Simulation summary

Q: What does DFT-LDA give for Mg2Al3In3 (space group C222)?
A: The volume is 20.0 Å³ per atom.

Q: What does SevenNet-0+D3(BJ) (machine-learned potential) give for monoclinic SrHfO₃ (space group C2/m)?
A: The volume is 15.1 Å³ per atom.

Q: What does AM05 give for CaSc2Pt3 (space group P4/mmm)?
A: The volume is 18.4 Å³ per atom.

Task: estimate the PET-OMat-S (machine-learned potential) result for orthorhombic Ga₃SeP₂ (space group Immm).
Answer: volume 18.2 Å³ per atom

Q: What does BEEF-vdW give for tetragonal RbNaGa₂Si₂ (space group P4mm)?
A: The volume is 26.1 Å³ per atom.

Task: estimate the r2SCAN meta-GGA result for Zn3WN4 (space group I-42m) (-2% biaxial strain in the (100) plane).
Answer: volume 12.0 Å³ per atom

Task: estimate the HSE06 hybrid DFT result for tetragonal Y₂Ru₂GeSi (space group P4mm) (under 4 GPa).
Answer: volume 18.8 Å³ per atom

Q: What does r2SCAN meta-GGA give for orthorhombic Sr₄Au₄As₃P (space group Imm2)?
A: The volume is 26.0 Å³ per atom.